{"formula": "gas-phase dissociative ionization e⁻ + SiMe2F(NHSiMe3) → SiMe2F + NHSiMe3⁺ (rearranged) + 2 e⁻", "xc": "PBE0-D3(BJ)//ωB97X-D3(BJ)", "remark": "not checked against measurements", "thermochemical reaction threshold ΔE(0 K) [eV]": 10.57}
{"formula": "polar dissociation of an isolated NiOBr molecule to NiO⁺ and Br⁻ by electron impact", "xc": "B2GP-PLYP-D3(BJ)//ωB97X-D3(BJ)", "remark": "not checked against measurements", "thermochemical reaction threshold ΔE(0 K) [eV]": 8.35}
{"formula": "gas-phase dissociative ionization e⁻ + Ru(CO)4(NCMe) → Ru(CO)3(NCMe)⁺ + CO + 2 e⁻", "case": "NCMe: acetonitrile", "xc": "r2SCAN-D4//ωB97X-D3(BJ)", "remark": "not checked against measurements", "thermochemical reaction threshold ΔE(0 K) [eV]": 8.05}
{"formula": "the gas-phase dissociative ionization e⁻ + SiMe3(OtBu) → SiMe2(OtBu) + CH3⁺ + 2 e⁻", "xc": "ωB97M-V//ωB97X-D3(BJ)", "remark": "not checked against measurements", "thermochemical reaction threshold ΔE(0 K) [eV]": 13.78}
{"formula": "electron-capture-induced dissociation of vapor-phase Fe(CO) into CO and Fe⁻", "xc": "B2GP-PLYP-D3(BJ)//ωB97X-D3(BJ)", "remark": "not checked against measurements; a ground state's spin is unsure; the neutral has a lower form", "thermochemical reaction threshold ΔE(0 K) [eV]": 0.25}
{"formula": "electron ionization of gaseous RhO(OH) with neutral loss of RhO to leave OH⁺ and 2 free electrons", "xc": "PBE0-D3(BJ)//ωB97X-D3(BJ)", "remark": "not checked against measurements", "thermochemical reaction threshold ΔE(0 K) [eV]": 15.99}
{"formula": "gas-phase dissociative electron attachment e⁻ + PH2(NMe2) → PH(NMe2)⁻ + H", "xc": "PBE0-D3(BJ)//ωB97X-D3(BJ)", "remark": "not checked against measurements", "thermochemical reaction threshold ΔE(0 K) [eV]": 2.36}
{"formula": "gas-phase dissociative electron attachment e⁻ + SnMe(vinyl) → SnMe⁻ + C2H3", "xc": "r2SCAN-D4//ωB97X-D3(BJ)", "remark": "not checked against measurements", "thermochemical reaction threshold ΔE(0 K) [eV]": 1.53}